Calculated properties

1. amorphous SiO$_2$ surface bearing 4.1 OH groups per nm², reaction MoF6 → MoF5* + F* at a full inhibitor layer of acetic acid (bound by AcOH + OH* → C2H3O2* + H2O; 3.4 per nm²), less one molecule per cell,, supercell area 1.45 nm², p$_{gas}$ = 10 Pa: transition-state theory on optB88-vdW//r2SCAN+rVV10 (remark: not checked against measurements; an unconfirmed saddle; one patch of a glass that a learned potential made; the slab has a lower form; with estimated vibrations) log10[k(400 °C)/s⁻¹] for the adsorbed precursor state reacting 4.0
2. amorphous HfO2 with 6.7 OH per nm², reaction [C6H6N]* + Ru(tmm)(CO)3 → [C6H6N]Ru(tmm)(CO)2* + CO (Ru(tmm)(CO)3 = tricarbonyl(trimethylenemethane)ruthenium) at a full inhibitor layer of aniline (bound by aniline + OH* → C6H6N* + H2O; 4.2 per nm²), 1.19 nm² cell, gas at 10 Pa: transition-state theory on rev-vdW-DF2//r2SCAN+rVV10 (remark: not checked against measurements; from a constrained structure, not a true saddle; one patch of a glass that a learned potential made; with estimated vibrations) log10[k(250 °C)/s⁻¹] for the adsorbed precursor state reacting -28.8
3. amorphous Si3N4 with 4.3 NH2 and 4.3 NH per nm², reaction N-H* + MoO2Cl2 → N-MoO2Cl* + HCl at a full inhibitor layer of 1,2-ethanedithiol (bound by ethanedithiol + NH2* → C2H5S2* + NH3; 3.4 per nm²), 1.16 nm² cell, gas at 10 Pa: transition-state theory on optB88-vdW//r2SCAN+rVV10 (remark: not checked against measurements; its edge-sharing tetrahedra may be unusually reactive; one patch of a glass that a learned potential made; the reference layer relaxed to a lower form; the slab has a lower form; with estimated vibrations) log10[k(400 °C)/s⁻¹] for the adsorbed precursor state reacting 3.3